First-principles data

transition-state theory on rev-vdW-DF2//r2SCAN+rVV10 predicts that tricarbonyl(trimethylenemethane)ruthenium adsorbed on a full inhibitor layer of phenol (bound by phenol → C6H5O* + ½ H2; 2.5 per nm²), less one molecule per cell, on bare Ru(0001) (1.57 nm² cell, gas at 10 Pa) (remark: not checked against measurements; with estimated vibrations) has a base-10 logarithm of the equilibrium fractional coverage of the intact adsorbate at 250 °C, without reactions of 0.0.
transition-state theory on optB88-vdW//r2SCAN+rVV10 predicts that MoCl5 adsorbed on a full inhibitor layer of trimethoxy(propyl)silane (bound by Si(nPr)(OMe)3 + H* → SiC5H13O2* + CH4O; 2.5 per nm²) on OH-terminated amorphous HfO2 (6.7 OH nm⁻²) (10 Pa gas pressure, 1.19 nm² cell) (remark: not checked against measurements; one patch of a glass that a learned potential made; with estimated vibrations) has a base-10 logarithm of the equilibrium fractional coverage of the intact adsorbate at 400 °C, without reactions of -7.3.
transition-state theory on rev-vdW-DF2//r2SCAN+rVV10 gives RuO4 adsorbed on a full inhibitor layer of acetic acid (bound by AcOH → C2H3O2* + ½ H2; 5.6 per nm²), less one molecule per cell, on TiN (100), bare (10 Pa gas pressure, 1.78 nm² cell) (remark: not checked against measurements; its electronic state is in doubt; with estimated vibrations) a base-10 logarithm of the equilibrium fractional coverage of the intact adsorbate at 250 °C, without reactions of 0.0.
transition-state theory on optB88-vdW//r2SCAN+rVV10 predicts that RuO4 adsorbed on W(110) surface covered by half a monolayer of oxygen on triply coordinated sites in a (2×1) pattern (10 Pa gas pressure, 1.13 nm² cell) (remark: not checked against measurements; a bond of the adsorbed molecule is much longer than in the gas; includes a rearrangement of the surface) has a base-10 logarithm of the equilibrium fractional coverage of the intact adsorbate at 250 °C, without reactions of 0.0.
transition-state theory on rev-vdW-DF2//r2SCAN+rVV10 predicts that HfCl4 adsorbed on a full inhibitor layer of (dimethylamino)dimethyl(3,3,3-trifluoropropyl)silane (bound by SiMe2(C2H4CF3)(NMe2) + H* → SiC5H10F3* + C2H7N; 2.1 per nm²) on OH-terminated amorphous SiO2 (4.1 OH nm⁻²) (10 Pa gas pressure, 1.45 nm² cell) (remark: not checked against measurements; one patch of a glass that a learned potential made; the slab has a lower form; with estimated vibrations) has a base-10 logarithm of the equilibrium fractional coverage of the intact adsorbate at 250 °C, without reactions of -9.3.
transition-state theory on optB88-vdW//r2SCAN+rVV10 gives TiI4 adsorbed on a full inhibitor layer of aniline (bound by aniline → C6H6N* + ½ H2; 5.4 per nm²), less one molecule per cell, on clean (111) surface of copper (10 Pa gas pressure, 1.48 nm² cell) (remark: not checked against measurements; with estimated vibrations) a base-10 logarithm of the equilibrium fractional coverage of the intact adsorbate at 400 °C, without reactions of -9.7.